Computed values

Li2Si(100) surface in Pnma by r²SCAN -> work function 3.00 eV